transition-state theory on HSE06-D3(BJ)//r²SCAN+rVV10 predicts that the etch step (*Si)GeHF2 → *SiH + GeF2(g) (GeF2 leaving) on Si(111), with one H on each top Si atom (1.15 nm² cell) (remark: r2SCAN+rVV10 missed its lab check on barriers) has a log10 of the barrier-crossing rate constant in s⁻¹ at 25 °C of -18.7, a log10 of the barrier-crossing rate constant in s⁻¹ at 250 °C of -5.2 and a log10 of the barrier-crossing rate constant in s⁻¹ at 600 °C of 2.1.
hybrid DFT (HSE06) predicts that an O vacancy near the interface of amorphous HfO2 on amorphous In3GaZn2O8 (3.9 Å into the amorphous In3GaZn2O8 from interface 2, at a site bonded to 4 In) (remark: one site in one model; one charge is only metastable; the defect moves or rebonds away from this site; not converged with the cell's size; a lower structure may be missing; this method missed its lab check; includes rebonding) has a vertical transition level relative to the a-In₃GaZn₂O₈ valence band maximum, q = +1 → +2 of 0.64 eV and a mass-weighted displacement ΔQ between charge states +2 and +1 of 19.9 amu^½ Å.
ωB97M-V//ωB97X-D3(BJ) gives the gas-phase electron–CF₃CHF collision process yielding the CF₃CF⁺ fragment ion, a neutral H atom and 2 free electrons (parent molecule: 1,2,2,2-tetrafluoroethyl radical) (remark: not checked against measurements) a thermochemical threshold at 0 K of 14.42 eV.
hybrid DFT (HSE06) predicts that a pair made of boron substituting for silicon and carbon substituting for silicon in beta-Si₃N₄ (space group P6₃/m) (charge 0, spin 1/2, about C1 symmetry, nucleus: N with 2 Si at 1.72 Å, with the most spin) has a ¹⁴N A-tensor eigenvalue of smallest magnitude of -12.7 MHz, a nitrogen-14 hyperfine interaction tensor eigenvalue with the middle absolute value of -13.4 MHz, a ¹⁴N HFC tensor principal value of greatest magnitude of 98.8 MHz and a core-polarization contribution to the ¹⁴N isotropic hyperfine coupling constant of -36.8 MHz.
DFT (r2SCAN) predicts that N₂ as a molecular interstitial in an amorphous InGaZnO₄ model obtained by cooling at 3 K ps⁻¹ (q = 0, N₂ molecule with no N–metal bonds) (remark: a learned potential made the glass) has an internuclear separation of the bonded N–N pair of 1.093 angstrom, a highest harmonic wavenumber of the defect with the host atoms frozen of 2395 1/cm and an average Bader effective charge of the N in question of -0.04 e.
RPBE predicts that a boron interstitial in Au (space group Fm3̄m) (in the lowest-energy configuration along its migration path) (remark: the same calculation in PBEsol missed its lab check) has a relaxation volume of 10.9 Å³.
DFT (PBEsol) gives wurtzite Al₀.₆₇Sc₀.₃₃N in which Be replaces 6.25% of the cations and 2.08% of the N sites are left vacant for charge compensation (zero stress, single Al₂₉Sc₁₆Be₃N₄₇ SQS, monodomain state) (remark: not checked against measurements) a C11 of 271 GPa, a C12 of 135 GPa, a C13 of 120 GPa, a C33 of 175 GPa and a C44 of 86 GPa.
DFT-LDA predicts that wurtzite Al0.67Sc0.33N with Zn on 2.08% of the cation sites and O on 2.08% of the anion sites (stress-free, one quasi-random Al31Sc16ZnN47O cell, single domain) (remark: not checked against measurements) has a C11 of 307 GPa, a C12 of 161 GPa, a C13 of 141 GPa, a C33 of 174 GPa and a C44 of 100 GPa.
scalar-relativistic Hartree-Fock gives an isolated system of one neutral phosphorus atom and one neutral antimony atom (state: lowest found, energy reference: free atoms) (remark: not checked against measurements) an interatomic potential at 2.2 Å of -0.783 eV.
ωB97M-V//ωB97X-D3(BJ) predicts that the encounter complex in the gas-phase protolytic reaction of InF₃ with CH₃OH yielding In(CH₃O)F₂ and HF (total electron spin 0) (remark: not checked against measurements) has a H_rel (298 K, separated reactants as zero) of -108.3 kJ mol⁻¹.
LAK on r²SCAN geometries gives an O atom (bonded to 2 In and 1 Ga; 2.89 Å from the defect) at interstitial H (charge +1; as a hydroxyl; nearest metals In at 2.7 Å, In at 2.8 Å, In at 2.8 Å, Ga at 3.0 Å and In at 3.2 Å) in In-Ga-O in the amorphous phase (In:Ga at. ratio 3:1) (remark: such values missed their lab check; a learned potential made the glass; includes a lasting rearrangement of the glass) a NQCC C_Q for ¹⁷O of 5.45 MHz.
optB88-vdW//rev-vdW-DF2 gives the reaction Al(CH3CH(CH2)CH3)(Me-amd)* → Al(Me-amd)* + CH3CH(CH2)CH3* on Al/Rh-terminated RhAl(110) (Me-amd: N,N'-dimethylacetamidinate) (remark: the same calculation in rev-vdW-DF2 missed its lab check) an Ea from the adsorbed reactant of 0.70 eV.
LAK ΔSCF on r²SCAN geometries gives a hydroxyl's O at interstitial H (charge +1) in In-Ga-O in the amorphous phase (In:Ga at. ratio 1:5) (remark: a learned potential made the glass; without the cell's charged background, about 0.2 eV higher per unit of positive charge; some sites include a lasting rearrangement of the glass) an O 1s core-level shift (CLS) averaged over 8 sites and referenced to the mean O binding energy in the defect-free film of 1.51 eV, an O 1s core-level binding energy shift relative to the O average in the defect-free film (minimum over 8 sites) of 1.19 eV, a XPS binding-energy shift of O 1s from the oxygen average in the defect-free film (highest value among 8 sites) of 1.82 eV, an average O 1s binding energy shift of the 4 O atoms coordinated by 2 Ga, with respect to the O average in the defect-free film of 1.55 eV and a site-averaged oxygen 1s core-electron binding energy shift (ΔCEBE) for the 3 sites bonded to 1 indium and 1 gallium atoms, relative to the oxygen mean in the defect-free film of 1.56 eV.
DFT (r2SCAN) gives Y3Cu4Sn4 (space group Immm) (r2SCAN structure, axes a < b < c) a ρλ along the a axis at constant λ of 24.2 ×10⁻¹⁶ Ω m², a product of bulk resistivity and electron mean free path for current along b, with constant mean free path of 35.7 ×10⁻¹⁶ Ω m², a (ρ₀λ)_c, constant mean free path of 50.2 ×10⁻¹⁶ Ω m² and a resistivity scaling figure of merit ρλ (constant-λ approximation, from orientation-averaged σ) of 33.6 ×10⁻¹⁶ Ω m².
optB88-vdW//rev-vdW-DF2 gives bond cleavage in SiH₃Cl* yielding SiH₂Cl* and H* on the Ni/Si-terminated (111) facet of NiSi decorated with Si adatoms at 2.6 nm⁻² (lateral cell area: 1.16 nm²) (remark: not checked against measurements) a ΔE of reaction with adsorbates at infinite separation of -0.68 eV.
hybrid DFT (HSE06) gives a lattice vacancy in α-Ge (overall spin moment 1 μB when the defect charge is -1, 2 μB when it is -2, metastable arrangement when it is -1) (remark: the spin is unsure; less sure for a partly filled level; depends on the cell's size; such values missed their lab check) an emission FWHM at 0 K for electron capture in charge state -1 of 0.04 eV and a full width at half maximum of the emission band at 0 K for hole capture at charge -2 of 0.04 eV.